Computed values

Calculations on Rh on Zr's site in monoclinic ZrO2 (P21/c) (charge +1, spin 1, about C1 symmetry, nucleus: Zr with 7 O at 2.03 to 2.32 Å, 3.45 Å from the atom with the most spin) with HSE06 hybrid DFT (remark: hardly checked against measurements for such a metal; the isotropic part is numerically unsure by about 3 MHz; the isotropic part lacks core polarization) yield a ⁹¹Zr principal hyperfine coupling constant of smallest magnitude of -3.06 MHz, a ⁹¹Zr principal hyperfine coupling constant of intermediate magnitude of -3.24 MHz and a zirconium-91 principal hyperfine coupling (largest in magnitude) of -5.30 MHz.